Relaxed structures from a DFT study of these cases:
- an antiparallel bilayer of Bi2SeTe2 in AbCaB CbAcB stacking; sites lettered from the bottom, anions in capitals
- an antiparallel bilayer of Bi2SeTe2 midway between AbCaB CbAcB and AbCaB AcBaC stacking; sites lettered from the bottom, anions in capitals
- an antiparallel bilayer of Bi2SeTe2 in AbCaB BaCbA stacking; sites lettered from the bottom, anions in capitals
- an antiparallel bilayer of Bi2SeTe2 sliding from AbCaB CbAcB to AbCaB AcBaC stacking; sites lettered from the bottom, anions in capitals
- an antiparallel bilayer of Bi2SeTe2 with its upper layer shifted 1/6 of the cell's long diagonal from AbCaB BaCbA stacking; sites lettered from the bottom, anions in capitals
- an antiparallel bilayer of Bi2SeTe2 with its upper layer shifted 5/12 of the cell's long diagonal from AbCaB BaCbA stacking; sites lettered from the bottom, anions in capitals

They can include metastable forms, forms that only their symmetry keeps from distorting, and reference structures, such as a clean host or a free molecule. Many lattices were held, and may come from another functional.

A free-standing sheet (2 Bi, 1 Se and 2 Te atoms), relaxed in r2SCAN+rVV10 with the lattice free:
5
Lattice="3.7113 -2.1427 0 3.7113 2.1427 0 0 0 22" pbc="T T F"
Te 0 0 7.373
Bi 2.474 0 9.136
Se 4.948 0 11
Bi 0 0 12.864
Te 2.474 0 14.627

A free-standing sheet (4 Bi, 2 Se and 4 Te atoms), relaxed in r2SCAN+rVV10:
10
Lattice="3.7113 -2.1427 0 3.7113 2.1427 0 0 0 32" pbc="T T F"
Te 0 0 6.725
Bi 2.474 0 8.488
Se 4.948 0 10.352
Bi 0 0 12.215
Te 2.474 0 13.982
Te 2.474 0 18.018
Bi 0 0 19.785
Se 4.948 0 21.648
Bi 2.474 0 23.512
Te 0 0 25.275

A free-standing sheet (4 Bi, 2 Se and 4 Te atoms), relaxed in r2SCAN+rVV10 with the layers' lateral shift held:
10
Lattice="3.7113 -2.1427 0 3.7113 2.1427 0 0 0 32" pbc="T T F"
Te 0.011 0 6.898
Bi 2.493 0 8.661
Se 4.944 0 10.526
Bi 7.417 0 12.388
Te 2.455 0 14.157
Te 3.731 0 17.843
Bi 1.246 0 19.612
Se 6.188 0 21.475
Bi 3.692 0 23.34
Te 1.224 0 25.102

A free-standing sheet (4 Bi, 2 Se and 4 Te atoms), relaxed in r2SCAN+rVV10:
10
Lattice="3.7113 -2.1427 0 3.7113 2.1427 0 0 0 32" pbc="T T F"
Te 0 0 7.15
Bi 2.474 0 8.913
Se 4.948 0 10.777
Bi 0 0 12.641
Te 2.474 0 14.409
Te 4.948 0 17.589
Bi 2.474 0 19.359
Se 0 0 21.223
Bi 4.948 0 23.088
Te 2.474 0 24.851

A free-standing sheet (4 Bi, 2 Se and 4 Te atoms), relaxed in r2SCAN+rVV10 with the layers' lateral shift held:
10
Lattice="3.7113 -2.1427 0 3.7113 2.1427 0 0 0 32" pbc="T T F"
Te 7.42 0 7.107
Bi 2.466 0 8.87
Se 4.953 0 10.735
Bi 7.421 0 12.598
Te 2.483 0 14.367
Te 5.558 0 17.632
Bi 3.084 0 19.402
Se 0.62 0 21.266
Bi 5.576 0 23.131
Te 3.101 0 24.893

A free-standing sheet (4 Bi, 2 Se and 4 Te atoms), relaxed in r2SCAN+rVV10 with the layers' lateral shift held:
10
Lattice="3.7113 -2.1427 0 3.7113 2.1427 0 0 0 32" pbc="T T F"
Te 0.003 0 7.077
Bi 2.475 0 8.84
Se 4.952 0 10.704
Bi 7.415 0 12.567
Te 2.474 0 14.336
Te 6.185 0 17.664
Bi 3.704 0 19.433
Se 1.241 0 21.296
Bi 6.186 0 23.16
Te 3.715 0 24.923

A free-standing sheet (2 Bi, 1 Se and 2 Te atoms), relaxed in r2SCAN+rVV10:
5
Lattice="3.7113 -2.1427 0 3.7113 2.1427 0 0 0 32" pbc="T T F"
Te 0 0 12.373
Bi 2.474 0 14.136
Se 4.948 0 16
Bi 0 0 17.864
Te 2.474 0 19.627

A free-standing sheet (2 Bi, 1 Se and 2 Te atoms), relaxed in r2SCAN+rVV10:
5
Lattice="3.6854 -2.1427 0 3.6854 2.1427 0 0 0 22" pbc="T T F"
Te 7.358 0 7.36
Bi 2.451 0 9.129
Se 4.914 0 11
Bi 0.006 0 12.871
Te 2.469 0 14.64

A free-standing sheet (2 Bi, 1 Se and 2 Te atoms), relaxed in r2SCAN+rVV10:
5
Lattice="3.7373 -2.1427 0 3.7373 2.1427 0 0 0 22" pbc="T T F"
Te 0.012 0 7.386
Bi 2.497 0 9.142
Se 4.983 0 11
Bi 7.469 0 12.858
Te 2.48 0 14.614

A free-standing sheet (2 Bi, 1 Se and 2 Te atoms), relaxed in rev-vdW-DF2 with the lattice free:
5
Lattice="3.7193 -2.1473 0 3.7193 2.1473 0 0 0 22" pbc="T T F"
Te 0 0 7.35
Bi 2.48 0 9.132
Se 4.959 0 11
Bi 0 0 12.868
Te 2.48 0 14.65

A free-standing sheet (4 Bi, 2 Se and 4 Te atoms), relaxed in rev-vdW-DF2:
10
Lattice="3.7193 -2.1473 0 3.7193 2.1473 0 0 0 32" pbc="T T F"
Te 0 0 6.74
Bi 2.48 0 8.521
Se 4.959 0 10.39
Bi 0 0 12.256
Te 2.48 0 14.046
Te 2.48 0 17.954
Bi 0 0 19.744
Se 4.959 0 21.61
Bi 2.48 0 23.479
Te 0 0 25.26

A free-standing sheet (4 Bi, 2 Se and 4 Te atoms), relaxed in rev-vdW-DF2 with the layers' lateral shift held:
10
Lattice="3.7193 -2.1473 0 3.7193 2.1473 0 0 0 32" pbc="T T F"
Te 0.013 0 6.923
Bi 2.5 0 8.704
Se 4.954 0 10.573
Bi 7.432 0 12.439
Te 2.457 0 14.23
Te 3.742 0 17.77
Bi 1.25 0 19.561
Se 6.202 0 21.427
Bi 3.698 0 23.296
Te 1.225 0 25.077

A free-standing sheet (4 Bi, 2 Se and 4 Te atoms), relaxed in rev-vdW-DF2:
10
Lattice="3.7193 -2.1473 0 3.7193 2.1473 0 0 0 32" pbc="T T F"
Te 0 0 7.188
Bi 2.48 0 8.97
Se 4.959 0 10.839
Bi 0 0 12.708
Te 2.48 0 14.5
Te 4.959 0 17.498
Bi 2.48 0 19.293
Se 0 0 21.161
Bi 4.959 0 23.031
Te 2.48 0 24.812

A free-standing sheet (4 Bi, 2 Se and 4 Te atoms), relaxed in rev-vdW-DF2 with the layers' lateral shift held:
10
Lattice="3.7193 -2.1473 0 3.7193 2.1473 0 0 0 32" pbc="T T F"
Te 7.434 0 7.145
Bi 2.47 0 8.926
Se 4.964 0 10.795
Bi 7.437 0 12.662
Te 2.49 0 14.455
Te 5.567 0 17.543
Bi 3.089 0 19.338
Se 0.622 0 21.205
Bi 5.589 0 23.074
Te 3.109 0 24.856

A free-standing sheet (4 Bi, 2 Se and 4 Te atoms), relaxed in rev-vdW-DF2 with the layers' lateral shift held:
10
Lattice="3.7193 -2.1473 0 3.7193 2.1473 0 0 0 32" pbc="T T F"
Te 0.004 0 7.108
Bi 2.48 0 8.889
Se 4.963 0 10.759
Bi 7.431 0 12.626
Te 2.479 0 14.419
Te 6.198 0 17.581
Bi 3.712 0 19.374
Se 1.244 0 21.241
Bi 6.199 0 23.111
Te 3.723 0 24.892

A free-standing sheet (2 Bi, 1 Se and 2 Te atoms), relaxed in rev-vdW-DF2:
5
Lattice="3.7193 -2.1473 0 3.7193 2.1473 0 0 0 32" pbc="T T F"
Te 0 0 12.35
Bi 2.48 0 14.132
Se 4.959 0 16
Bi 0 0 17.868
Te 2.48 0 19.65

A free-standing sheet (2 Bi, 1 Se and 2 Te atoms), relaxed in rev-vdW-DF2:
5
Lattice="3.6933 -2.1473 0 3.6933 2.1473 0 0 0 22" pbc="T T F"
Te 7.374 0 7.336
Bi 2.456 0 9.125
Se 4.924 0 11
Bi 0.006 0 12.875
Te 2.475 0 14.664

A free-standing sheet (2 Bi, 1 Se and 2 Te atoms), relaxed in rev-vdW-DF2:
5
Lattice="3.7453 -2.1473 0 3.7453 2.1473 0 0 0 22" pbc="T T F"
Te 0.012 0 7.363
Bi 2.502 0 9.138
Se 4.994 0 11
Bi 7.485 0 12.862
Te 2.485 0 14.637

A free-standing sheet (2 Bi, 1 Se and 2 Te atoms), relaxed in optB86b-vdW with the lattice free:
5
Lattice="3.7105 -2.1423 0 3.7105 2.1423 0 0 0 22" pbc="T T F"
Te 0 0 7.349
Bi 2.474 0 9.132
Se 4.947 0 11
Bi 0 0 12.868
Te 2.474 0 14.651

A free-standing sheet (4 Bi, 2 Se and 4 Te atoms), relaxed in optB86b-vdW:
10
Lattice="3.7105 -2.1423 0 3.7105 2.1423 0 0 0 32" pbc="T T F"
Te 0 0 6.741
Bi 2.474 0 8.524
Se 4.947 0 10.392
Bi 0 0 12.257
Te 2.474 0 14.049
Te 2.474 0 17.951
Bi 0 0 19.743
Se 4.947 0 21.608
Bi 2.474 0 23.476
Te 0 0 25.259

A free-standing sheet (4 Bi, 2 Se and 4 Te atoms), relaxed in optB86b-vdW with the layers' lateral shift held:
10
Lattice="3.7105 -2.1423 0 3.7105 2.1423 0 0 0 32" pbc="T T F"
Te 0.013 0 6.921
Bi 2.495 0 8.704
Se 4.943 0 10.573
Bi 7.414 0 12.437
Te 2.451 0 14.23
Te 3.734 0 17.769
Bi 1.248 0 19.562
Se 6.187 0 21.428
Bi 3.689 0 23.296
Te 1.222 0 25.079

A free-standing sheet (4 Bi, 2 Se and 4 Te atoms), relaxed in optB86b-vdW:
10
Lattice="3.7105 -2.1423 0 3.7105 2.1423 0 0 0 32" pbc="T T F"
Te 0 0 7.187
Bi 2.474 0 8.97
Se 4.947 0 10.839
Bi 0 0 12.707
Te 2.474 0 14.501
Te 4.947 0 17.497
Bi 2.474 0 19.294
Se 0 0 21.161
Bi 4.947 0 23.03
Te 2.474 0 24.814

A free-standing sheet (4 Bi, 2 Se and 4 Te atoms), relaxed in optB86b-vdW with the layers' lateral shift held:
10
Lattice="3.7105 -2.1423 0 3.7105 2.1423 0 0 0 32" pbc="T T F"
Te 7.417 0 7.143
Bi 2.464 0 8.926
Se 4.951 0 10.794
Bi 7.42 0 12.661
Te 2.484 0 14.455
Te 5.554 0 17.543
Bi 3.082 0 19.339
Se 0.62 0 21.206
Bi 5.576 0 23.075
Te 3.102 0 24.858

A free-standing sheet (4 Bi, 2 Se and 4 Te atoms), relaxed in optB86b-vdW with the layers' lateral shift held:
10
Lattice="3.7105 -2.1423 0 3.7105 2.1423 0 0 0 32" pbc="T T F"
Te 0.003 0 7.107
Bi 2.474 0 8.89
Se 4.951 0 10.759
Bi 7.414 0 12.626
Te 2.473 0 14.42
Te 6.184 0 17.58
Bi 3.703 0 19.374
Se 1.241 0 21.241
Bi 6.185 0 23.11
Te 3.714 0 24.893

A free-standing sheet (2 Bi, 1 Se and 2 Te atoms), relaxed in optB86b-vdW:
5
Lattice="3.7105 -2.1423 0 3.7105 2.1423 0 0 0 32" pbc="T T F"
Te 0 0 12.349
Bi 2.474 0 14.132
Se 4.947 0 16
Bi 0 0 17.868
Te 2.474 0 19.651

A free-standing sheet (2 Bi, 1 Se and 2 Te atoms), relaxed in optB86b-vdW:
5
Lattice="3.6845 -2.1423 0 3.6845 2.1423 0 0 0 22" pbc="T T F"
Te 7.356 0 7.335
Bi 2.45 0 9.125
Se 4.913 0 11
Bi 0.006 0 12.875
Te 2.469 0 14.665

A free-standing sheet (2 Bi, 1 Se and 2 Te atoms), relaxed in optB86b-vdW:
5
Lattice="3.7365 -2.1423 0 3.7365 2.1423 0 0 0 22" pbc="T T F"
Te 0.012 0 7.362
Bi 2.497 0 9.139
Se 4.982 0 11
Bi 7.467 0 12.861
Te 2.479 0 14.638

A free-standing sheet (2 Bi, 1 Se and 2 Te atoms), relaxed in LDA with the lattice free:
5
Lattice="3.6602 -2.1132 0 3.6602 2.1132 0 0 0 22" pbc="T T F"
Te 0 0 7.41
Bi 2.44 0 9.171
Se 4.88 0 11
Bi 0 0 12.829
Te 2.44 0 14.59

A free-standing sheet (4 Bi, 2 Se and 4 Te atoms), relaxed in LDA:
10
Lattice="3.6602 -2.1132 0 3.6602 2.1132 0 0 0 32" pbc="T T F"
Te 0 0 6.928
Bi 2.44 0 8.688
Se 4.88 0 10.517
Bi 0 0 12.342
Te 2.44 0 14.115
Te 2.44 0 17.885
Bi 0 0 19.658
Se 4.88 0 21.483
Bi 2.44 0 23.312
Te 0 0 25.072

A free-standing sheet (4 Bi, 2 Se and 4 Te atoms), relaxed in LDA with the layers' lateral shift held:
10
Lattice="3.6602 -2.1132 0 3.6602 2.1132 0 0 0 32" pbc="T T F"
Te 0.01 0 7.11
Bi 2.459 0 8.87
Se 4.875 0 10.7
Bi 7.316 0 12.525
Te 2.421 0 14.301
Te 3.68 0 17.699
Bi 1.229 0 19.474
Se 6.104 0 21.3
Bi 3.641 0 23.13
Te 1.207 0 24.89

A free-standing sheet (4 Bi, 2 Se and 4 Te atoms), relaxed in LDA:
10
Lattice="3.6602 -2.1132 0 3.6602 2.1132 0 0 0 32" pbc="T T F"
Te 0 0 7.392
Bi 2.44 0 9.153
Se 4.88 0 10.982
Bi 0 0 12.813
Te 2.44 0 14.593
Te 4.88 0 17.405
Bi 2.44 0 19.188
Se 0 0 21.018
Bi 4.88 0 22.848
Te 2.44 0 24.609

A free-standing sheet (4 Bi, 2 Se and 4 Te atoms), relaxed in LDA with the layers' lateral shift held:
10
Lattice="3.6602 -2.1132 0 3.6602 2.1132 0 0 0 32" pbc="T T F"
Te 7.317 0 7.348
Bi 2.43 0 9.109
Se 4.886 0 10.938
Bi 7.317 0 12.767
Te 2.452 0 14.547
Te 5.477 0 17.452
Bi 3.037 0 19.233
Se 0.612 0 21.062
Bi 5.503 0 22.892
Te 3.062 0 24.652

A free-standing sheet (4 Bi, 2 Se and 4 Te atoms), relaxed in LDA with the layers' lateral shift held:
10
Lattice="3.6602 -2.1132 0 3.6602 2.1132 0 0 0 32" pbc="T T F"
Te 0.005 0 7.311
Bi 2.441 0 9.071
Se 4.885 0 10.901
Bi 7.311 0 12.729
Te 2.439 0 14.509
Te 6.099 0 17.491
Bi 3.65 0 19.271
Se 1.225 0 21.099
Bi 6.102 0 22.929
Te 3.665 0 24.689

A free-standing sheet (2 Bi, 1 Se and 2 Te atoms), relaxed in LDA:
5
Lattice="3.6602 -2.1132 0 3.6602 2.1132 0 0 0 32" pbc="T T F"
Te 0 0 12.41
Bi 2.44 0 14.171
Se 4.88 0 16
Bi 0 0 17.829
Te 2.44 0 19.59

A free-standing sheet (2 Bi, 1 Se and 2 Te atoms), relaxed in LDA:
5
Lattice="3.6346 -2.1132 0 3.6346 2.1132 0 0 0 22" pbc="T T F"
Te 7.256 0 7.396
Bi 2.417 0 9.164
Se 4.846 0 11
Bi 0.006 0 12.836
Te 2.436 0 14.604

A free-standing sheet (2 Bi, 1 Se and 2 Te atoms), relaxed in LDA:
5
Lattice="3.6859 -2.1132 0 3.6859 2.1132 0 0 0 22" pbc="T T F"
Te 0.013 0 7.424
Bi 2.464 0 9.178
Se 4.914 0 11
Bi 7.365 0 12.822
Te 2.445 0 14.576

A free-standing sheet (4 Bi, 2 Se and 4 Te atoms), relaxed in r2SCAN+rVV10 with the layers' lateral shift held:
10
Lattice="3.7113 -2.1427 0 3.7113 2.1427 0 0 0 32" pbc="T T F"
Te 3.714 2.128 7.002
Bi 2.475 -0.021 8.764
Se 4.952 0.002 10.629
Bi 3.705 -2.133 12.492
Te 2.474 0.023 14.261
Te 6.185 0.512 17.739
Bi 3.705 0.526 19.508
Se 1.241 0.533 21.371
Bi 6.186 0.556 23.236
Te 3.714 0.55 24.998
